Computed values

We ran r2SCANh on 2H-molybdenum diselenide in P6₃/mmc, No. 194 and found that its cell volume per atom is 21.5 Å3/atom.